Crystal  Space group  Case  Theory  Remark  Result
monoclinic HfO2  P21/c  As incorporated on the Hf sublattice (AsHf), net magnetization 1 μB (q = -2), 0 μB (q = -3)  HISS  one charge is never the lowest (negative U); the same atoms are lower as another defect; the host also self-traps holes; such values missed their lab check  vertical emission energy if radiative (hole capture at charge -3) 4.51 eV
InGaZnO4  P2/m  Mn incorporated on the Ga sublattice (MnGa), cation-ordered structure, total magnetic moment 3 μB for q = +1 and 4 μB for q = 0  HISS  such values missed their lab check  vertical emission energy if radiative (electron capture at charge +1) 1.37 eV; vertical photoionization energy (hole release from charge +1) 2.67 eV
beta-Si3N4  P63/m  interstitial N, net spin 1 μB at charge -2 and 0 μB at charge -3, in a metastable form at charge -3  HSE06  one charge is never the lowest (negative U); such energies were too low in their lab check  vertical emission energy if radiative (electron capture at charge -2) 0.37 eV; vertical photoionization energy (electron release from charge -3) 3.04 eV; vertical emission energy if radiative (hole capture at charge -3) 2.72 eV; vertical photoionization energy (hole release from charge -2) 5.39 eV
4H-SiC  -  Co incorporated on the Si sublattice (CoSi), at a hexagonal (h) Si lattice site, total spin moment 1 μB in the 0 charge state and 2 μB in the -1 charge state, a metastable rather than ground state in the -1 charge state  r2SCAN  such energies were too low in their lab check  vertical emission energy if radiative (electron capture at charge 0) 1.01 eV; vertical photoionization energy (electron release from charge -1) 1.67 eV; vertical emission energy if radiative (hole capture at charge -1) 0.94 eV; vertical photoionization energy (hole release from charge 0) 1.60 eV
alpha-quartz SiO2  -  vacant O site (VO), total magnetization (μB): 1 for q = +1, 0 for q = 0, metastable minimum for q = 0  r2SCAN  one charge is never the lowest (negative U); such energies were too low in their lab check  vertical emission energy if radiative (electron capture at charge +1) 1.04 eV; vertical photoionization energy (electron release from charge 0) 3.99 eV; vertical emission energy if radiative (hole capture at charge 0) 2.62 eV; vertical photoionization energy (hole release from charge +1) 5.57 eV
monoclinic ZrO2  P21/c  Mo incorporated on the Zr sublattice (MoZr), net magnetization 0 μB (q = +2), 1 μB (q = +1)  HISS  the host also self-traps holes; such values missed their lab check  vertical emission energy if radiative (hole capture at charge +1) 1.31 eV; vertical photoionization energy (hole release from charge +2) 3.39 eV
HfZrO4  Pc  W on Hf's site, net spin 3 μB at charge -1 and 2 μB at charge -2  r2SCAN  one charge is never the lowest (negative U); the host also self-traps holes; such energies were too low in their lab check  vertical emission energy if radiative (hole capture at charge -2) 2.98 eV
Si  -  Ga-vacancy complex (VSi–GaSi), net magnetization 0 μB (q = +1), 1 μB (q = 0)  r2SCAN  such energies were too low in their lab check  vertical emission energy if radiative (electron capture at charge +1) 0.58 eV; vertical photoionization energy (hole release from charge +1) 0.20 eV
zinc-blende SiGe  F-43m  Se on Si's site, an ordered alloy, net spin 1 μB at charge +1 and 0 μB at charge 0  HSE06  such energies were too low in their lab check  vertical emission energy if radiative (electron capture at charge +1) 0.27 eV; vertical photoionization energy (electron release from charge 0) 0.32 eV; vertical emission energy if radiative (hole capture at charge 0) 0.77 eV; vertical photoionization energy (hole release from charge +1) 0.82 eV
C  Fd-3m  substitutional Ni dopant (NiC), net magnetization 3 μB (q = -1), 2 μB (q = -2)  HISS  such values missed their lab check  vertical emission energy if radiative (electron capture at charge -1) 0.80 eV; vertical photoionization energy (electron release from charge -2) 1.20 eV; vertical emission energy if radiative (hole capture at charge -2) 4.82 eV; vertical photoionization energy (hole release from charge -1) 5.22 eV